## orthorhombic Sn2Pb2SSe2Te [Pmmm]
PET-OMat-S (machine-learned potential) results
remark: doubtful: the cell and its end members may not have kept one structure
formation energy referenced to the Pmmm phases of Pb4SSe2Te and Sn4SSe2Te: 7.385 meV atom⁻¹

## rhombohedral InGaSSe [R3m], isolated sheet, 1-layer-thick film
PBE+D3(BJ) results
CBM effective mass: 0.18 m_e

## monoclinic ScBi2SbTe6 [Cm], isolated sheet, 2 layers thick
PET-MAD-S 1.6+D3(BJ) (machine-learned potential) results
energy of cleavage: 0.35 J m-2

## PbTe, (010)-oriented film, t ≈ 8 Å, outermost Te atoms replaced with Se
HSEsol results
conduction band minimum below the vacuum level: 4.29 eV

## monoclinic ordered GeS0.2Te0.8 [Cm], (010) surface, 4.1-Å-thick slab
LDA results
ionization energy: 4.74 eV

## hexagonal La2O3 [P-3m1], (0001) surface, 6.2 Å film
PBE results
ionization energy: 5.61 eV

## rhombohedral Sb2SeTe2 [R3m], isolated sheet, 1-layer-thick film
HSE06@PBE results
remark: doubtful
ionization energy: 5.51 eV

## trigonal Cd3Zn3S4Se2 [P3m1], neutral Cd vacancy (V(Cd)) (site 3 of 3), 36-site supercell
TASK results
calculated max. energy gap near EF: 2.507 eV
calculated energy separation between the highest filled and lowest empty states: 0.000 eV

## monoclinic Sn2TeS2Se [Cm]
PBE+D3(BJ) results
E_form: -0.37 eV atom⁻¹

## hexagonal MoSSe [P-6m2], Cl substitutional on Se (Cl(Se)), site fraction 1/8
LDA results
remark: doubtful: it includes the strain energy of another functional's geometry
ΔE_sub: 0.30 eV

## rock salt ZnO [Fm-3m], (110) surface, 15.1-Å-thick slab
PBEsol+D3(BJ) results
surface energy σ: 2.46 J m-2

## tetragonal Ga3SbS4 [I4/mmm], (100) surface, 13.7-Å-thick slab
LDA results
electron work function: 4.55 eV

## triclinic Hf2ZrSi3N8 [P1]
PBE results
remark: doubtful: it includes the strain energy of another functional's geometry
E_form: -1.20 eV atom⁻¹

## trigonal Mg2CdZnO4 [P3m1], (11-20) surface, 5.1-Å-thick slab
HSE06@PBE results
conduction band minimum below the vacuum level: 3.76 eV

## monoclinic TaNb2W3C5 [Cm]
PBEsol results
E_form: -0.33 eV atom⁻¹

## cubic ordered ZnTe0.75Se0.25 [P-43m]
Stillinger-Weber (force field) results
average volume per atom: 26.9 Å³ per atom

## monoclinic ordered Zr0.5Ti0.5Si2 [C2/m], (001) surface, 7.2-Å-thick slab
PBEsol results
surface energy σ: 1.75 J m-2

## orthorhombic Pd5PtGe3 [Amm2]
PBEsol results
density of electronic states g(E) within roughly 0.4 eV on either side of the Fermi level: 0.243 states/eV per atom

## InAlSb2 [P-4m2], neutral Al-on-Sb antisite, 32-atom cell
r²SCAN results
calculated max. energy gap near EF: 0.652 eV
calculated energy separation between the highest filled and lowest empty states: 0.000 eV

## Ti3TaSi8 [Cm], Hf substituting for Ti (site 1 of 2), 1 in 6
r²SCAN results
density of electronic states g(E) within roughly 0.4 eV on either side of the Fermi level: 0.306 states/eV per atom

## Fe3Co2 [R-3m], (0001) surface, 12.3 Å film
r²SCAN results
net spin moment: 2.41 μ_B/atom

## hexagonal CrNbC2 [P-6m2]
PBE results
density of electronic states g(E) within roughly 0.2 eV on either side of the Fermi level: 0.584 states/eV per atom
mean carrier speed at the Fermi energy: 2.994 10⁵ m/s

## theta-Al2O3 [C2/m], (100) surface, 11.5 Å film
HSE06 results
calculated Eg (direct): 6.250 eV
measured: bulk Al2O3 (α, R-3c): band gap 8.7 eV (single crystal)

## orthorhombic TiB [Pnma], neutral interstitial H atom (H(i)), B-rich environment, 32 atoms per supercell
PET-OMAD-S (machine-learned potential) results
defect formation energy: -0.52 eV